La2Ru2Si2C (C2/m), element: C | r²SCAN | average C 1s screening shift: -1.45 eV